Simulation summary

- SrSe₄ (Cmmm, orthorhombic): r2SCAN+rVV10 average DOS within approximately ±0.2 eV of the Fermi level 0.498 states/eV per atom
- ZnMoN₂ (P6₃/mmc, hexagonal), biaxially strained by +0.5% in the (0001) plane: GLLB-SC calculated VBM–CBM gap 0.5 eV
- InAl₃AsSb₃ (Cm, monoclinic), biaxially strained by +2% in the (001) plane: BLYP calculated smallest direct gap 0.377 eV
- Sc₂AlGaN₄ (C2/m, monoclinic): HISS lowest q = 0 optical phonon frequency ν_opt (minus sign if imaginary) 154.2 cm⁻¹
- BiSbSeTe₂ (P2/m, monoclinic): PET-OMAD-S+D3(BJ) (machine-learned potential) lowest q = 0 optical phonon frequency ν_opt (minus sign if imaginary) 47.94 cm⁻¹
- Sr₂CuO₄ (I4/mmm, tetragonal), under 16 GPa pressure: HSE06 average volume per atom 12 Å3/atom
- Cu₂Ga₂Ge (P-3m1, trigonal): HISS average volume per atom 16 Å3/atom
- Ba₂Ga (I4/mmm, tetragonal): HSE06 c13 7.14 GPa, c33 18.46 GPa, c44 8.12 GPa, νH 0.213, longitudinal wave speed cL in a polycrystal 2.589 km/s, vt (polycrystal) 1.562 km/s
- Zn₅S₃SeTe (R3m, rhombohedral), biaxially strained by +1.5% in the (10-10) plane: PET-OMat-S (machine-learned potential) lowest q = 0 optical phonon frequency ν_opt (minus sign if imaginary) 35.20 cm⁻¹
- kesterite Ag₂ZnSiS₄, +0.8% strain applied along the [110] axis: PBEsol E_strain 0.271 meV/atom, uniaxial stress (+ tensile, − compressive) 0.539 GPa
- Fe2Co3Ni (P4mm): PBEsol lowest q = 0 optical phonon frequency ν_opt (minus sign if imaginary) 101.6 cm⁻¹
- K₄Na₂Li₂TeSe₃ (Fmm2, orthorhombic): AK13 mean high-frequency relative permittivity 3.108, directionally averaged long-wavelength refractive index 1.763
- ScGaN2 (P2/m), +2.4% biaxial strain in the (100) plane: PBEsol E_strain 14.96 meV/atom, mean in-plane stress (negative in compression) 9.145 GPa
- Ca₂RhZn₃ (R-3m, rhombohedral): r²SCAN formation energy -0.4 eV atom⁻¹
- NaZrPO5 (C2/c): r2SCAN+D3(BJ) CBM effective mass 1.43 m_e
- InAl4Sb2P3 (Cm): PBEsol+D3(BJ) calculated VBM–CBM gap 0.6 eV